C₁₃H₁₂N₄O (P2₁) was studied in DFT-r2SCAN, where its E_g (r2SCAN, no SOC) equals 3.74 eV.
Mg3BN3 (P63/mmc) was studied in DFT-r2SCAN, where its E_g (r2SCAN, no SOC) equals 1.83 eV.